## amorphous In-Ga-Zn oxide (In:Ga:Zn = 1:1:4), O atom (bonded to 1 Ga and 3 Zn; 3.04 Å from the defect) at an O vacancy (charge 0; the missing O was bonded to 1 Ga and 3 Zn; nearest metals Zn at 1.5 Å, Ga at 1.6 Å, Zn at 2.2 Å, Zn at 2.6 Å and Zn at 2.8 Å)
r2SCAN meta-GGA results
remark: not checked against measurements; a learned potential made the glass; includes a lasting rearrangement of the glass; with the core hole its sign may differ
ΔEB(O 1s, initial state) with respect to the pristine-film O average: -0.16 eV
initial-state O 1s core-level shift (CLS) from the same atom's binding energy in the pristine structure: -0.04 eV

## wurtzite AlN with Cr on 25% of the cation sites, stress-free, one quasi-random Al36Cr12N48 cell, single domain
HSE06 hybrid DFT results
remark: the same calculation in r2SCAN+rVV10 missed its lab check
thin-film piezoelectric coefficient d33,f along c, substrate-clamped: 9.45 pm/V

## reaction Ir(hfac)* + O* → Ir(CF3C(O)CC(CF3)O)* + OH* on Ir(111), hfac: hexafluoroacetylacetonate
r2SCAN+rVV10//rev-vdW-DF2 results
remark: the same calculation in rev-vdW-DF2 missed its lab check; the barrier may be too low, as DFT didn't follow the whole path
activation energy Ea (reference: reactants adsorbed separately): 1.79 eV

## amorphous indium gallium zinc oxide with an atomic ratio of In:Ga:Zn = 2:2:1, Zn atom (bonded to 5 O at 2.01 to 2.28 Å), quenched, defect-free, sample ID 2
r2SCAN meta-GGA results
remark: such values missed their lab check; a learned potential made the glass
⁶⁷Zn NMR quadrupolar coupling parameter C_Q: -14.3 MHz
EFG asymmetry parameter η: 0.65

## aqueous cleavage of the Si-N bond of Si(OH)2-NH in the ring Si(OH)2NH(SiH2NH)2 (a cluster model of silicon nitride) by HF with H3O⁺, 3 extra explicit H2O, [preassociated etchant] = 1 M, associative mechanism
ωB97M-V/C-PCM//B3LYP-D4 results
remark: this method missed its lab check
G(reactant complex) − G(separated reactants) at 25 °C: 2.9 kJ mol⁻¹
Gibbs free energy change at 25 °C from the separated reactants to transition state 1 (Si-F bond-forming step): 13.9 kJ mol⁻¹
Gibbs free energy of the first intermediate (adduct) relative to the separated reactants at 25 °C: -18.6 kJ mol⁻¹
ΔG of TS2 vs. separated reactants (H transfer, 25 °C): -23.7 kJ mol⁻¹
G(INT2, adduct) − G(separated reactants) at 25 °C: -46.3 kJ mol⁻¹
relative Gibbs energy of the post-reaction complex (25 °C, separated reactants as zero): -101.6 kJ mol⁻¹

## the gas-phase dissociative electron attachment e⁻ + NbF4(NCO) → NbF4 + NCO⁻
B2GP-PLYP-D3(BJ)//ωB97X-D3(BJ) results
remark: not checked against measurements
thermochemical threshold at 0 K: 0.42 eV

## 4H-carborundum, F_C–B_Si pair, 4H polytype, charge 0, Cs symmetry, local vibrational mode: the highest of 2, mostly of atoms other than the defect's B and F, in a phonon gap
HSE06 at r2SCAN's lattice results
remark: its lab check passed, but had no case like this
harm. freq.: 724 cm^-1

## CNH* → NH* + C* on the Si-terminated (011) surface of MnP-type RhSi (b < a < c)
RPBE//rev-vdW-DF2 results
remark: not checked against measurements
ΔE_rxn (species adsorbed separately): 1.34 eV

## Hf_W with adjacent adsorbed H in monolayer 2H-WSe2 without substrate
HSE06 hybrid DFT results
remark: depends on the cell's size; the same atoms are lower as another defect; such values missed their lab check
(+/0) thermodynamic transition level above the valence band edge: -0.21 eV
(+/0) thermodynamic transition level below the conduction band edge: 2.29 eV
ε(+1/0) vs. vacuum: -5.68 eV

## gas-phase reaction P(OEt)3 + NH3 → P(NH2)(OEt)2 + EtOH
ωB97M(2)//PBE0-D3(BJ) results
remark: not checked against measurements; the barrier from the reactants' complex may be much higher
enthalpy of activation at 298 K (one step, relative to separated reactants): 209.5 kJ mol⁻¹

## wurtzite AlN co-doped with Zn (8.33% of cation sites) and Si (8.33% of cation sites), (0001) film, -3% epitaxial strain, one Al40Zn4Si4N48 SQS supercell
r2SCAN+rVV10 results
calculated density: 3.704 g cm⁻³
effective polar phonon frequency for E ⊥ c: 705 cm^-1
effective frequency of polar phonons polarized along c: 652 cm^-1

## WSi2, (2 2 -1) surface, C11b structure, unreconstructed, vicinal to (110), third lowest-energy edge termination in PBEsol at midway chemical potentials, whose least coordinated atom is W with 5 neighbours, with 1 fewer Si atom per period than the crystal and its terraces would have
LDA on rescaled PBEsol geometries results
remark: not checked against measurements
workfunction: 4.4 eV

## reaction cyclo[CH2CH2CH2CHCH]* → cyclo[CH2CH2CHCHCH]* + H* on N-terminated ε-TaN(10-11)
optB88-vdW//rev-vdW-DF2 results
remark: not checked against measurements
ΔE_rxn (species adsorbed separately): -0.58 eV

## dissociative ionization of gas-phase ZrOCl2 by electron impact to give ZrOCl⁺ + Cl + 2e⁻
PBE0-D3(BJ)//ωB97X-D3(BJ) results
remark: not checked against measurements
thermochemical threshold at 0 K: 12.20 eV

## 8-layer WS2 nanosheet with atomic planes ordered AbA BcB CaC AbA BcB CaC AbA BcB from bottom to top, stacking listed bottom to top, anions in uppercase
rev-vdW-DF2 results
remark: not checked against measurements
cell parameter a (kept at the isolated-layer value): 3.170 angstrom
interlayer adhesion energy per interface: 22.61 meV/Å²
electrostatic potential jump from the vacuum below to the vacuum above: -428.0 mV
2D polarization Pz (+z upward, normal to the layers): -3.790 pC/m

## COOH* decomposition to CO2* + H* over Mo/N-terminated β-Mo2N(001)
RPBE//rev-vdW-DF2 results
remark: not checked against measurements
ΔE_rxn (species adsorbed separately): -0.70 eV

## NO adlayer on the Si-terminated HfSi(210) surface (b < c < a), slab area 1.07 × 10⁻¹⁴ cm² per cell
harmonic free energies on rev-vdW-DF2 results
remark: not checked against measurements; rough, and ignores reactions; a lower bound, as no denser layer was counted
equilibrium surface density of the adlayer, 200 °C, 10 Pa NO: 10.3 per nm²
equilibrium surface density of the adlayer, 300 °C, 10 Pa NO: 9.4 per nm²

## a-Ga-Zn-O (cation ratio Ga:Zn = 1:5), Ga atom (neighbours O at 1.80, 1.84, 1.87 and 1.90 Å; nearest metal Zn at 2.69 Å; 2.67 Å from the defect) at an O vacancy holding two H (charge +1; as two H on metals; the missing O was bonded to 2 Ga and 1 Zn; nearest metals Ga at 1.7 Å, Zn at 1.8 Å, Ga at 2.9 Å, Zn at 3.5 Å and Zn at 3.5 Å)
LAK on r2SCAN geometries results
remark: a learned potential made the glass; this form is never the stable one in HSE06
l = 0 component of the spin population in the atom's PAW augmentation sphere: -0.002 electrons
α minus β p-electron population in the atom's PAW sphere: -0.003 electrons
net spin of d character in the atom's projector augmented-wave sphere: 0.001 electrons

## amorphous SiO2 with 4.1 OH per nm², band of the symmetric C-H stretch of CH3 bonded to N (2 modes per cell) at the reacting site before the step O-H* + O-SiMe2(NMe2)* → (O)2SiMe2* + HNMe2 (earlier: SiMe2(NMe2)2 binds at O-H and loses NMe2 as HNMe2), 1.5 nm² cell
r2SCAN+rVV10 results
remark: one small patch, and a learned potential made the glass
average interatomic distance in the bonds that stretch: 1.098 angstrom
longitudinal interatomic force constant (Cartesian IFC) of the bond: 28.3 eV/Å²

## interstitial H2O (molecular or as 2 OH) in a-In-Ga-Zn-O with In:Ga:Zn = 3:1:1, at a site beside a void where it rests at charge 0 as two hydroxyls, with O bonded to In at 2.15 Å, In at 2.18 Å, Zn at 2.24 Å, and O bonded to In at 2.12 Å, In at 2.29 Å
r2SCAN meta-GGA results
remark: a learned potential made the glass; not checked against measurements, and a related check on crystals missed; one site in one model
energy of two hydroxyls relative to the intact molecule: -0.44 eV

## V_O near the interface of orthorhombic HfO2 with its (100) face on amorphous SiO2, 0.7 Å into the orthorhombic HfO2 from interface 1, total charge 0, reaction: among the atoms of the O vacancy + H2, a step that breaks O-Si and forms Hf-O and Hf-H
HSE06 hybrid DFT results
remark: one path at one site in one model; the start was held apart, and is no minimum; not checked against measurements
energy change from the isolated neutral site and gaseous H2 to the initial state: -0.18 eV

## Be–I pair (neutral atoms, isolated), lowest state identified, atoms colliding head-on, vs. initial relative kinetic energy
scalar-relativistic LDA results
remark: not checked against measurements
r_min at 1000 eV: 0.3775 angstrom
r_min at 3000 eV: 0.2349 angstrom

## wurtzite beryllium monoxide, oxygen monovacancy (V_O), uncharged defects at 1E20/cm3, mean over crystal directions
HSE06 (partly with r2SCAN force constants) + T-matrix and Boltzmann transport results
remark: the same calculation in r2SCAN missed its lab check; a lower structure may have been missed; this charge state may not be the stable one
relative decrease in lattice thermal conductivity κL at 300 K: 36 %
added lattice thermal resistivity Δ(1/κL) at 300 K: 1.4 m K/kW

## wurtzite GaN (space group P63mc), Cd on Ga's site next to interstitial H, charge 0, Cs symmetry, local vibrational mode: the 2nd highest of 4, a bend or wag of H across its bond to N
HSE06 at r2SCAN's lattice results
harm. freq.: 1027 cm^-1

## Zn/O co-substituted wurtzite GaN (2.08% of cation sites Zn, 2.08% of anion sites O), zero pressure, one Ga47ZnN47O SQS
r2SCAN+rVV10 results
remark: not checked against measurements
electromechanical coupling factor kt²: 1.7 %

## gaseous diisopropylzinc (Zn(iPr)2), Zn atom (bonded to 2 C), one molecule in free space
RPBE ΔSCF on r2SCAN+rVV10 geometries results
remark: its lab check passed, but lacked some of these elements
core-level Zn 2p3/2 binding-energy shift (relative to Zn bonded to 2 C in gaseous ZnMe2): -0.46 eV

## loss of neutral TaCl4 on electron ionization of gaseous TaCl4(O2CH) to leave a rearranged O2CH⁺ cation and 2 free electrons
r2SCAN-D4//ωB97X-D3(BJ) results
remark: not checked against measurements
thermochemical threshold at 0 K: 11.89 eV

## gas-phase reaction WO2Cl2 + NH3 → WO2Cl(NH2) + HCl
ωB97M-V//PBE0-D3(BJ) results
remark: not checked against measurements; the barrier from the reactants' complex may be much higher
enthalpy of activation at 298 K (one step, relative to separated reactants): 61.3 kJ mol⁻¹
one-step free-energy barrier at T = 298 K and p = 1 bar, measured from the isolated reactants: 103 kJ mol⁻¹
one-step free-energy barrier at T = 500 K and p = 1 bar, measured from the isolated reactants: 133 kJ mol⁻¹
one-step free-energy barrier at T = 700 K and p = 1 bar, measured from the isolated reactants: 162 kJ mol⁻¹

## NH3 on clean GaSb(110), intact molecule, surface coverage 0.63 nm^-2
r2SCAN+rVV10 in VASP results
remark: this method missed its lab check
adsorption energy (negative if bound): -1.21 eV

## gaseous Te(NH2), name: amidotellurium
ωB97M-V//ωB97X-D3(BJ) results
anion energy change on optimisation from the neutral molecule's geometry: -0.35 eV

## pristine p(2×2)-reconstructed Si(100) with buckled dimers, N atom (bonded to 2 H and C, and to Si of the surface) of intact adsorbed MeNH2, adsorbed at an areal density of 0.85/nm²
r2SCAN on r2SCAN+rVV10 geometries results
ground-state q_Bader(N): -1.43 e
q_Bader(N) with the core hole (hole charge included): -1.36 e
extra electrons in the adsorbate's Bader volumes with the core hole relative to the ground state (overestimate of charge transfer): 0.27

## bare Cu(111) versus amorphous SiO2 with 4.1 OH per nm², initial uptake of tetrakis(dimethylamido)zirconium after the inhibitor (dimethylamino)trimethylsilane (100 Pa; a layer with a one-molecule gap in each cell wherever it stays), precursor at 10 Pa
transition-state theory on rev-vdW-DF2//r2SCAN+rVV10 (no better than guessing on published processes) results
remark: this method missed its lab check on sticking probabilities; first steps on ideal surfaces, not a film's selectivity; one patch of a glass that a learned potential made; the slab has a lower form; this approach missed its lab check on selectivity; uptake on Cu(111) may be too high; uptake on SiO2 is rough
lg of the substrate-to-substrate uptake rate ratio, Cu(111) divided by SiO2, T = 150 °C: 6.6
lg of the substrate-to-substrate uptake rate ratio, Cu(111) divided by SiO2, T = 250 °C: 6.1